Computed values

When the neutral point defect H_{i} in La5Sb3Br (P63/mcm) (36-atom supercell, referenced to the pure elements) is calculated with BEEF-vdW (remark: doubtful: it includes the strain energy of another functional's geometry), the defect formation enthalpy ΔHf is -0.1 eV.
When the neutral point defect S_{i} in Pd5ScS (P4/mmm) (28-atom supercell, referenced to the pure elements) is calculated with DFT-r2SCAN, the defect formation enthalpy ΔHf is 1.4 eV.
We ran r2SCAN+rVV10 on the neutral point defect Cu_{i} in MgSr2S3 (P-3m1) (24-atom supercell, referenced to the pure elements) and found that its defect formation enthalpy ΔHf is 3.2 eV.
When the neutral point defect V_{Ga} (9-fold site) in Ga6PtSr (P4/mmm) (32-atom supercell, referenced to the pure elements) is calculated with DFT-HSE06 (remark: doubtful: it includes the strain energy of another functional's geometry), the defect formation enthalpy ΔHf is 1.5 eV.
When the neutral point defect V_{O} (site 1 of 3) in ditin trioxide (C2/m) (30-atom host supercell, O-rich regime) is calculated with rVV10, the defect formation enthalpy ΔHf is 3.6 eV.
When the neutral point defect V_{Al} (next to 2 Cu and 6 Ru) in Al4CuRu4Nb (Amm2) (40-atom supercell, referenced to the pure elements) is calculated with DFT-HSE06 (remark: doubtful: it includes the strain energy of another functional's geometry), the defect formation enthalpy ΔHf is 3.6 eV.
We ran PET-MAD-S 1.6 (machine-learned potential) on the neutral point defect F_{i} in WRaF6 (R-3m) (24-atom supercell, referenced to the pure elements) and found that its defect formation enthalpy ΔHf is -4.6 eV.
We ran DFT-HSE06 on a neutral N interstitial in Ni4Ga3Ge (R3) (32-atom cell, from the pure elements) (remark: doubtful: it includes the strain energy of another functional's geometry) and found that its defect formation enthalpy ΔHf is 3.3 eV.